DFT results

When Cd5ZnSSe5 [Cm] (uniaxial strain ε = +1.2% along [010]) is calculated with GGA-PBE, the hole effective mass (harmonic mean over directions) is 0.178 m_0, the strain energy is 0.497 meV per atom and the σ_uniaxial (tensile > 0) is 0.551 GPa. We ran rev-vdW-DF2 on ordered WSe1.25Te0.75 [Pm] and found that its hole effective mass (harmonic mean over directions) is 1.184 m_0. We ran GGA-PBE on YGa2BN4 [P3m1] and found that its hole effective mass (harmonic mean over directions) is 0.748 m_0. We ran DFT-LDA on a 2D sheet of ordered Sn0.375Ge0.625S0.5Se0.5 (ε_biax = +3% in plane) and found that its hole effective mass (harmonic mean over directions) is 0.320 m_0.